According to LAK, a neutral O vacancy (site 2 of 3) in Fe4O3F5 [Amm2] (24-atom cell) has an electronic DOS in a window of about ±0.4 eV centered on the Fermi energy of 0.405 states/eV per atom, a spin polarisation of the electronic states near the Fermi level of -22.13 %, a cell spin magnetic moment of 1.922 μB and a maximum local spin moment of 3.990 μB. According to PET-MAD-S 1.6 (machine-learned potential), Ca₂MgPdZn [Imm2, No. 44] (remark: without LO-TO splitting) has a highest phonon wavenumber at q = 0 (without LO–TO splitting) of 243 cm⁻¹.